Computed values

the reaction N2H4* → 2 NH2* on N/Ti-terminated TiN(100) was studied in rev-vdW-DF2 (remark: not checked against measurements), where its reaction energy at infinite separation of the adsorbed species equals -1.46 eV. Within RPBE//rev-vdW-DF2, SiFI3(a) → SiI3(a) + F(a) on the Si-terminated (111) face of NiSi2 (remark: not checked against measurements) is found to have a reaction energy at infinite separation of the adsorbed species of -0.98 eV. the reaction SiCl3* → SiCl2* + Cl* on Si/Ti-terminated C54-TiSi2(131) (axes a < b < c) was studied in optB88-vdW//rev-vdW-DF2 (remark: not checked against measurements), where its reaction energy at infinite separation of the adsorbed species equals -1.16 eV. The reaction SiH3Me → SiH2Me* + H* (SiH3Me = methylsilane) on bare Si(100), with buckled dimers (p(2×2)) (1.18 nm² cell) was studied in rev-vdW-DF2//r2SCAN+rVV10 (remark: not checked against measurements), where its reaction energy with the products still adsorbed, referenced to the separated reactants equals -2.13 eV. Within r2SCAN+rVV10//rev-vdW-DF2, the surface reaction Mo(CO)6(ads) + O(ads) → Mo(CO)5(ads) + CO2(ads) on Mo(111) (remark: this method puts whole depositions too far uphill) is found to have a reaction energy at infinite separation of the adsorbed species of -0.64 eV. The reaction AlMe2(OiPr) → AlMe(OiPr)* + Me* (AlMe2(OiPr) = isopropoxodimethylaluminium) at a full inhibitor layer of acetylacetone (enol) (bound by Hacac → C5H7O2* + ½ H2; 2.5 per nm²), less one molecule per cell, on clean (0001) facet of Ru (1.57 nm² periodic slab model) was studied in rev-vdW-DF2//r2SCAN+rVV10 (remark: not checked against measurements; other bonds change too), where its reaction energy with the products still adsorbed, referenced to the separated reactants equals -2.58 eV. the surface reaction CHCHCHCHCH(ads) + O(ads) → CHCHCHCHC(ads) + OH(ads) on Ir(111) was studied in optB88-vdW//rev-vdW-DF2 (remark: not checked against measurements), where its reaction energy at infinite separation of the adsorbed species equals 0.03 eV. scission of surface-bound CH3CH2C(C)(O)CHCHC into surface-bound CH3CH2C(O)CHCHC and a carbon adatom on Rh(211) was studied in RPBE//rev-vdW-DF2 (remark: not checked against measurements), where its reaction energy at infinite separation of the adsorbed species equals -0.59 eV. The reaction [C5H7O2]* + MoO2Cl2 → Cl* + [C5H7O2]MoO2Cl* at a full inhibitor layer of acetylacetone (enol) (bound by Hacac + OH* → C5H7O2* + H2O; 0.7 per nm²) on SiOCH, modeled as methylated amorphous SiO2 with 2.8 Si-CH3 and 1.4 OH per nm² (1.45 nm² periodic slab model) was studied in rev-vdW-DF2//r2SCAN+rVV10 (remark: not checked against measurements; one patch of a glass that a learned potential made; the slab may have a lower form), where its reaction energy with the products still adsorbed, referenced to the separated reactants equals 0.95 eV. Within RPBE//rev-vdW-DF2, CH3NC* dissociation into CH3N* and C* on the Al-terminated γ-TiAl(110) surface (remark: not checked against measurements) is found to have a reaction energy at infinite separation of the adsorbed species of -0.50 eV. Within HSE06-D3(BJ)//r2SCAN+rVV10, the reaction O-H* + Ru(EtCp)(NC4H4) → O-Ru(NC4H4)* + EtCpH (Ru(EtCp)(NC4H4) = (ethylcyclopentadienyl)(pyrrolyl)ruthenium) on amorphous HfO2 with 6.7 OH per nm² (1.19 nm² cell) (remark: not checked against measurements; one patch of a glass that a learned potential made) is found to have a reaction energy with the products still adsorbed, referenced to the separated reactants of -0.22 eV, a net reaction energy with reactants and products at infinite separation of 0.91 eV and a by-product desorption energy of 1.13 eV. Within RPBE//rev-vdW-DF2, the elementary step COH* → OH* + C* on the Mo/N termination of β-Mo2N(001) (remark: not checked against measurements) is found to have a reaction energy at infinite separation of the adsorbed species of -1.30 eV. Within rev-vdW-DF2, loss of a C atom from CCHCHCHC* to give CHCHCHC* + C* on an Al-terminated θ-CuAl2(001) slab (remark: not checked against measurements) is found to have a reaction energy at infinite separation of the adsorbed species of 0.67 eV. the reaction HCl* + O* → OH* + Cl* on Co(0001) was studied in r2SCAN+rVV10//rev-vdW-DF2 (remark: not checked against measurements), where its reaction energy at infinite separation of the adsorbed species equals -1.98 eV. Within HSE06-D3(BJ)//r2SCAN+rVV10, the reaction AlMe3 → AlMe2* + Me* (AlMe3 = trimethylaluminium) at a full inhibitor layer of bis(dimethylamino)dimethylsilane (bound by SiMe2(NMe2)2 + H* → SiC4H12N* + C2H7N; 1.8 per nm²) on a-Al2O3 with a surface OH coverage of 7.2 per nm² (1.11 nm² periodic slab model) (remark: not checked against measurements; one patch of a glass that a learned potential made; the slab has a lower form) is found to have a reaction energy with the products still adsorbed, referenced to the separated reactants of -0.74 eV. Within rev-vdW-DF2, the reaction WCl3* → WCl2* + Cl* on W(110) (remark: this method puts whole depositions too far uphill) is found to have a reaction energy at infinite separation of the adsorbed species of -0.89 eV.